Computed values

## AgCu3Ba2O4 in C2/m
DFT (PBEsol) results
static dielectric constant: 17

## NaYOS in R-3m
r2SCAN meta-GGA results
lowest optical phonon at the zone centre (negative if imaginary): 107.8 cm⁻¹